DFT results

## the reaction RuOF4* → RuOF3* + F* on Ru(0001) precovered with 11.8 Si per nm², 1.02 nm² cell
harmonic transition-state theory on rev-vdW-DF2 results
remark: this method missed its lab check on clean surfaces' barriers; the surface itself rearranges; an adsorbed state may be short-lived; it may split as it lands; the layer has a lower arrangement that the search missed; may be too fast, as any rise to the separated fragments isn't counted; further bonds break past the saddle
decadic logarithm of the forward rate coefficient in s⁻¹ at 200 °C: 12.6
decadic logarithm of the forward rate coefficient in s⁻¹ at 300 °C: 12.7
decadic logarithm of the forward rate coefficient in s⁻¹ at 400 °C: 12.8

## dissociation of adsorbed CH3CH2I into adsorbed CH3CHI and H on CH2CHCH2-precovered Mo(110) (2.7 CH2CHCH2 per nm²), slab cell with a surface area of 1.12 nm²
harmonic transition-state theory on optB88-vdW//rev-vdW-DF2 results
remark: the same calculation in rev-vdW-DF2 missed its lab check on clean surfaces' barriers; the barrier may be too high, as the path starts above the reactants' lowest state; may be too fast, as any rise to the separated fragments isn't counted; a reactant or product has no intact minimum; further bonds break past the saddle
decadic logarithm of the forward rate coefficient in s⁻¹ at 200 °C: 3.9
decadic logarithm of the forward rate coefficient in s⁻¹ at 300 °C: 5.4
decadic logarithm of the forward rate coefficient in s⁻¹ at 400 °C: 6.4